Computed values

Crystal  Theory  Remark  Migration barrier of the pair of substitutional Al and a vacancy on Ir sites [eV]
Al diffusion in bulk Ir  RPBE  the same calculation in r2SCAN missed its lab check  2.33